Computed values

crystal & symmetry & system & functional & remark & result & experimental value \\
\hline
monoclinic ordered Cu2NiSi0.5Ge0.5O5 & Cm & - & r2SCAN+rVV10 & - & net magnetic moment μ 0.44 μB/atom & - \\
antiperovskite MgCo3C & Pm-3m & Pb substituting for Mg, 1 in 8 & PBEsol & - & spin polarization P close to the Fermi level -20.07 %; largest atomic spin magnetic moment 0.316 μB & - \\
orthorhombic Y-Pt-Zn compound Y6PtZn5(010) surface & Cmmm & thickness t = 14.9 Å & PBEsol & - & calculated band gap 0.00 eV & - \\
trigonal ordered In0.5Al0.5N & P3m1 & - & PBEsol & - & lattice constant a 3.307 Å; c-axis length 5.449 Å; density 5.464 g/cc; nearest-neighbor distance averaged over all atoms 1.953 Å; average bond length from In to its 4 closest atoms 2.115 Å & - \\
monoclinic CdPb3SeTe3(010) surface & Cm & thickness t = 11.0 Å & r2SCAN+SOC & doubtful: it includes the strain energy of another functional's geometry & surface energy σ 0.32 J/m2 & - \\
Ge2Bi2STe4 & R3m & neutral Ge vacancy (next to 3 Te), 36-atom cell, from the pure elements & LDA & doubtful: it includes the strain energy of another functional's geometry & defect formation enthalpy ΔHf 1.25 eV & - \\
orthorhombic BiCaO2I & Cmcm & F_{O} defect, substitution level 1/12 & HSE06 & doubtful: it includes the strain energy of another functional's geometry & substitutional energy 0.62 eV & - \\
rhombohedral BiSbSeTe2 & R3m & free-standing 2D crystal, 3-layer & PBEsol+D3(BJ) & doubtful & conduction band minimum below the vacuum level 5.17 eV & - \\
Hf6MnSn2 & P-62m & neutral Sn vacancy, 27-atom cell & HSE06 & - & electronic density of states near the Fermi level (within about 0.4 eV) 0.697 states/eV per atom & - \\
rhombohedral CaBi2ZrO6 (calcium bismuth zirconium oxide) & R3 & V_{O}^{0} defect (4-fold site), 30-atom host supercell, chemical potentials taken from the elemental phases & HSE06 & - & defect formation enthalpy ΔHf 4.05 eV & - \\
orthorhombic Ba3Ga2Ge2 (barium gallium germanide) & Immm & (010) surface, thickness t = 10.0 Å & HSE06 & doubtful: it includes the strain energy of another functional's geometry & surface energy σ 0.77 J/m2 & - \\
Ti5GaSb2 & I4/mcm & (101) surface, 11.5 Å film & r2SCAN & - & work function 3.82 eV & - \\
tetragonal BaFe2Si2 (barium iron silicide) & I4/mmm & (101) surface, thickness t = 15.2 Å & r2SCAN & - & work function 3.57 eV & - \\
monoclinic Ba2TlNbO6 (barium thallium niobium oxide) & C2/m & Cl_{O} defect (4-fold site), substitution level 1/24 & r2SCAN & - & lattice constant a 10.41 Å; b 6.116 Å; c-axis length 6.102 Å; average distance from the impurity site to its closest neighbour 2.568 Å; volumetric strain based on volume per atom 4.555 % & - \\
orthorhombic cadmium oxide & Pmmn & - & GW (G₀W₀@r2SCAN) & doubtful: the k-mesh, or the interpolation on it, may be too coarse & calculated maximum gap around the Fermi energy 0.410 eV; calculated ε(lowest unoccupied) − ε(highest occupied) 0.410 eV & CdO (Fm-3m): optical gap = 2.5 eV \\
rhombohedral Y-Ni-Ga-Al compound YNi4GaAl2(11-20) surface & R-3m & thickness t = 8.0 Å & LDA & - & work function 4.47 eV & - \\
monoclinic V-Mo compound V10Mo & C2/m & - & LDA & - & electronic density of states near the Fermi level (within about 0.4 eV) 1.508 states/eV per atom & - \\
rhombohedral ordered Sn0.0625Ge0.5625Si0.375 & R3m & V_{Ge}^{0} defect (site 7 of 9), 48-atom host supercell, chemical potentials taken from the elemental phases & optPBE-vdW & doubtful: it includes the strain energy of another functional's geometry & defect formation enthalpy ΔHf 1.79 eV & - \\
monoclinic Ba3MoO6 (barium molybdenum oxide) & C2/m & Pb_{Ba} defect (6-fold site), substitution level 1/12 & r2SCAN & - & lattice constant a 10.50 Å; b 6.083 Å; c-axis length 6.282 Å; average of the 6 shortest interatomic distances from the doping site 2.510 Å; volumetric strain based on volume per atom -1.135 % & - \\
orthorhombic ScRhAs (scandium rhodium arsenide) & Pnma & (001) surface, thickness t = 11.2 Å & PBEsol & - & work function 3.51 eV & - \\
orthorhombic ZnVO3 (zinc vanadium oxide) & Pnma & (100) surface, thickness t = 5.1 Å & PBEsol & - & conduction band minimum below the vacuum level 3.99 eV & - \\
rhombohedral FeCdC2O6 & R-3 & B_{C} defect, substitution level 1/8 & rSCAN & doubtful: it includes the strain energy of another functional's geometry & substitutional energy -4.62 eV & - \\
InGaAs2 & R3 & neutral In vacancy (site 2 of 2), 32-atom cell, from the pure elements & PBEsol & - & defect formation enthalpy ΔHf 1.74 eV & - \\
trigonal Mg-Ir-Pd compound Mg6IrPd2 & P-3m1 & V_{Pd}^{0} defect, 36-atom host supercell, chemical potentials taken from the elemental phases & AM05 & doubtful: it includes the strain energy of another functional's geometry & defect formation enthalpy ΔHf 1.97 eV & - \\